When RbNi3AlO8 (space group R-3m) is calculated with r2SCAN+rVV10, the incompressibility is 67 GPa.
When TbBi2O4Br (space group No. 123) is calculated with PBE, the incompressibility is 65 GPa.
When chalcopyrite TlCuS2 (space group No. 122) is calculated with r2SCAN, the incompressibility is 64 GPa.
We ran PBE on the tantalum vanadium aluminum silicide TaV2Al3Si3 (space group No. 5) and found that its incompressibility is 146 GPa.
When Na2RaCdAs2 (space group Pmc21) is calculated with r2SCAN+rVV10, the incompressibility is 30 GPa.
When Na2PtHgBi2 (space group Pmc21) (no spin) is calculated with r2SCAN, the incompressibility is 40 GPa.
We ran r2SCAN+U on the actinium cobalt indium oxide Ac2CoInO6 (space group No. 12) and found that its incompressibility is 171 GPa.
We ran r2SCAN on the cesium lithium neptunium sulfide CsLiNpS3 (space group No. 63) and found that its incompressibility is 31 GPa.
We ran r2SCAN on BaTe2O7 (space group No. 15) and found that its incompressibility is 98 GPa.
We ran PBE on MnSbS (space group No. 14) (non-spin-polarized) and found that its incompressibility is 113 GPa.
When intermetallic SrZnIn (space group No. 194) is calculated with r2SCAN, the incompressibility is 37 GPa.
When intermetallic ScRu2 (space group No. 194) is calculated with PBE, the incompressibility is 191 GPa.
When Li6BeSiH4 (space group No. 139) is calculated with r2SCAN, the incompressibility is 37 GPa.
When BaP2N4 (space group No. 182) is calculated with r2SCAN, the incompressibility is 158 GPa.
We ran r2SCAN on the potassium nickel cobalt oxide KNi3CoO8 (space group No. 166) (non-spin-polarized) and found that its incompressibility is 65 GPa.
When intermetallic ZrAuAl (space group No. 194) is calculated with r2SCAN, the incompressibility is 135 GPa.
We ran r2SCAN+rVV10 on the cesium palladium fluoride CsPdF6 (space group No. 148) and found that its incompressibility is 23 GPa.
We ran r2SCAN on half-Heusler LiMgBi and found that its incompressibility is 35 GPa.
When intermetallic Pd6BeTl2 (space group No. 225) is calculated with r2SCAN, the incompressibility is 138 GPa.
We ran r2SCAN+rVV10 on the lithium oxide LiO3 (space group No. 44) and found that its incompressibility is 49 GPa.
We ran r2SCAN on Y3CoIr2Sn3 (space group P-62m) and found that its incompressibility is 120 GPa.
When Pt2ZnAl (space group P4/mmm) is calculated with r2SCAN, the incompressibility is 198 GPa.
We ran r2SCAN on the gallium tantalum oxide GaTaO4 (space group No. 88) and found that its incompressibility is 251 GPa.
When the tungsten cobalt phosphide WCoP2 (space group No. 194) is calculated with r2SCAN, the incompressibility is 229 GPa.
We ran r2SCAN on Ti2NiBeP2 (space group Pmn21) and found that its incompressibility is 180 GPa.
We ran r2SCAN+rVV10 on KC5F3 (space group No. 147) and found that its incompressibility is 76 GPa.
When TiCrSi (space group P4/nmm) is calculated with r2SCAN, the incompressibility is 129 GPa.
We ran r2SCAN on NaAl2OF5 (space group P4/mmm) and found that its incompressibility is 133 GPa.
When LuCoSi (space group Pnma) is calculated with r2SCAN, the incompressibility is 121 GPa.
When the cesium tungsten oxide Cs2WO4 (space group No. 5) is calculated with r2SCAN+rVV10, the incompressibility is 22 GPa.
When Ti2N2IF (space group No. 15) is calculated with r2SCAN+rVV10, the incompressibility is 47 GPa.
When the vanadium rhenium gallium carbide V4ReGaC4 (space group No. 187) is calculated with r2SCAN, the incompressibility is 260 GPa.